the Zn$_{0.5625}$Cd$_{0.4375}$S$_{0.75}$Te$_{0.25}$/MgS interface, pseudomorphic on GaAs(001) was studied in HSE06+SOC, where its conduction band lineup (MgS measured from Zn$_{0.5625}$Cd$_{0.4375}$S$_{0.75}$Te$_{0.25}$) equals 0.928 eV, its valence band lineup (Zn$_{0.5625}$Cd$_{0.4375}$S$_{0.75}$Te$_{0.25}$ measured from MgS) equals 1.882 eV, its calculated band gap E$_g$ of Zn$_{0.5625}$Cd$_{0.4375}$S$_{0.75}$Te$_{0.25}$ equals 1.725 eV and its calculated band gap E$_g$ of MgS equals 4.534 eV.